With r2SCAN+rVV10, we obtain for ScInSe$_{3}$ (R3m, no. 160) a crystallographic density D$_{x}$ of 5.27 g/cm^3, an energy relative to competing phases of 53 meV/atom and a cohesive energy of 4.25 eV/atom. With DFT (r2SCAN), we obtain for CoGaGe (Pnma, no. 62) a crystallographic density D$_{x}$ of 8.20 g/cm^3, an energy relative to competing phases of 135 meV/atom, a cohesive energy of 3.82 eV/atom and a DOS(E$_{F}$) of 0.39 per eV per atom. With r2SCAN+rVV10, we obtain for K$_{2}$Ag$_{3}$Cd (P6$_{3}$/mmc, no. 194) a crystallographic density D$_{x}$ of 5.80 g/cm^3, an energy relative to competing phases of 72 meV/atom, a cohesive energy of 2.08 eV/atom and a DOS(E$_{F}$) of 0.39 per eV per atom. With DFT (r2SCAN), we obtain for Ti$_{2}$Co$_{3}$Si (R$\bar{3}$m, no. 166) a crystallographic density D$_{x}$ of 6.89 g/cm^3, an energy relative to competing phases of 107 meV/atom, a cohesive energy of 5.19 eV/atom and a DOS(E$_{F}$) of 0.70 per eV per atom. With DFT (r2SCAN), we obtain for LiMgPtAl (F$\bar{4}$3m, no. 216) a crystallographic density D$_{x}$ of 7.07 g/cm^3, an energy relative to competing phases of -3 meV/atom, a cohesive energy of 3.92 eV/atom and a DOS(E$_{F}$) of 0.31 per eV per atom. With r2SCAN+rVV10, we obtain for NbTeI3 (P2/c) a crystallographic density D$_{x}$ of 5.59 g/cm^3, an energy relative to competing phases of -17 meV/atom and a cohesive energy of 3.28 eV/atom. Calculations on Cs$_{2}$Pt$_{4}$Ge$_{3}$Si (Cmcm, no. 63) with DFT (r2SCAN) yield a crystallographic density D$_{x}$ of 8.19 g/cm^3, an energy relative to competing phases of 23 meV/atom, a cohesive energy of 4.57 eV/atom and a DOS(E$_{F}$) of 0.25 per eV per atom. With r2SCAN+rVV10, we obtain for NaPb$_{12}$MoS$_{14}$ (R$\bar{3}$, no. 148) a crystallographic density D$_{x}$ of 7.14 g/cm^3, an energy relative to competing phases of 40 meV/atom and a cohesive energy of 3.79 eV/atom.